Simulation summary

r2SCAN+rVV10 predicts that MgHgCd2Se4 (I-42m) has a ρ of 5.70 g/cc, an energy relative to the most stable decomposition products of 18 meV/atom and a cohesive energy Ec of 2.78 eV per atom.
HSE06 predicts that Eu4H9 (I4/mmm) has a ρ of 5.78 g/cc and an energy relative to the most stable decomposition products of 64 meV/atom.
r²SCAN predicts that NbNaO2 (0001) (P6_3/mmc) has an E_vac − E_VBM of 2.73 eV.
learned potential, on a structure that it relaxed and DFT didn't predicts that CrB-type AlZr (010) (Cmcm) (slab: large) has a ML-potential ΔE_ads(CO) on the ML-relaxed, not DFT-relaxed, structure of -2.98 eV.
r²SCAN gives CoSc3C4 (112) (Immm) an E_vac − EF of 3.30 eV.
GGA-PBEsol predicts that a dilute Cl dopant in Hf3InN2 (P6_3/mmc) has a solution energy of Cl on the N site of 0.51 eV, a ΔH_sol(Cl on N site) at saturation of 2.90 eV and a relaxation volume of Cl on the N site of 10.9 Å³.
BEEF-vdW, on RPBE's structures gives Ga2Co21B6 (111) (Fm-3m) a ΔE_ads of O* (DFT, BEEF-vdW) of -0.53 eV.
r²SCAN predicts that the (111) surface of Ca7AlRu16O48 (Cm) (remark: may be polar) has a surface energy γ of 0.89 J/m^2.
the study of a defect (r2SCAN, against HSE06's band edges) gives interstitial F in Cd4SeS3 (Pmn21) a defect formation energy at mid-gap under the most favorable growth conditions of 0.93 eV and an interstitial formation energy at mid-gap (elemental reference) of -2.05 eV.
r²SCAN gives Li8CrO6 (P63cm) (remark: the magnetic order is undecided) a total magnetic moment per atom of 0.00 μB/atom.
r2SCAN+rVV10, with faces that a learned potential relaxed and DFT didn't gives stannite SnCdCu2Se4 (I-42m) (face: (0 0 1)) an energy of formation of a 5 nm nanocrystal based on surface slabs optimised with an ML potential instead of DFT of -0.328 eV per atom.
HSE06 predicts that Ba3B2N4 (P2_12_12_1) has a total magnetic moment per atom of 0.00 μB/atom.
r²SCAN predicts that NbCu2 (Immm) has a theoretical bandgap of 0.00 eV.
r2SCANh gives BiAl7Ga8As8P8 (P1) a theoretical bandgap of 0.92 eV.
r²SCAN gives Cu4Li5P6 (Immm) a total magnetic moment per atom of 0.00 μB/atom.
a search for hops corrected in HSE06 (with a learned potential, which alone relaxed some or all structures) gives AlGaMgO4 (P4_122) (ion: H, by: interstitial, directions: 3) an energy barrier for interstitial hydrogen migration in three dimensions with the HSE06 hybrid functional of 0.249 eV.
r²SCAN gives AlTi2O (10-12) (P6_3/mmc) a surface energy γ of 1.88 J/m^2.
r²SCAN gives Fe3Zr2Si (0001) (P6_3/mmc) an E_vac − EF of 3.55 eV.
r²SCAN gives Cd7Tb2 (0001) (P-3m1) (remark: on (0001), O next to Tb, H to Cd and Tb) a r²SCAN barrier height ΔE‡ for dissociating adsorbed H2O of 0.91 eV, an Ea(H2O(g) dissociative adsorption, r2SCAN) of 0.64 eV and an ETS for H2O dissociation in r2SCAN of 0.637 eV.
r²SCAN gives Fe3Ti2Si (P6_3/mmc) a maximum magnetic moment on an individual atom of 2.14 μ_B, a saturation magnetization of 0.61 T and a magnitude of the spin polarisation P at the Fermi energy of 34 %.
GGA-PBEsol predicts that Cu2Ni3La (11-20) (P6/mmm) (non-spin-polarized) has an E_vac − EF of 3.92 eV.
r2SCAN+U predicts that CrSmGeO5 (121) (Pbam) has a surface energy γ of 1.55 J/m^2.
r²SCAN predicts that AlPt2Mg3 (Fd-3m) has a ΔEf of -0.85 eV per atom.
r²SCAN predicts that Ba3Sb2O6 (001) (P-1) has an E_vac − E_VBM of 4.37 eV.
r²SCAN predicts that Al3Pt4Sc2 (151) (Cmce) has a r²SCAN adsorption energy of F of -2.225 eV.
r²SCAN gives GdMg2Co (Cmcm) a ΔEf of -0.01 eV per atom.
GGA-PBEsol predicts that La3TeS2 (P-3m1) has a total magnetic moment per atom of 0.00 μB/atom.
r2SCAN+rVV10 gives ordered Mg0.75Cd0.25Te (100) (P-4m2) an EA (semi-local DFT) of 3.50 eV and an E_vac − E_VBM (semilocal DFT) of 5.96 eV.
r2SCAN, with the LDA for the positron predicts that Zr5HfN5 (C2/m) (remark: may be too short) has a bulk positron lifetime of 139 ps.
r²SCAN predicts that Heusler InTiNi2 (111) (non-spin-polarized) has a surface energy γ of 1.97 J/m^2.
r²SCAN predicts that Al12Mg16Y (100) (I-43m) has an E_vac − EF of 3.97 eV.
r²SCAN gives BaIn (Cmcm) a ρ of 5.74 g/cc, an energy relative to the most stable decomposition products of -26 meV/atom, a cohesive energy Ec of 2.80 eV per atom and a N(EF) of 0.27 per eV per atom.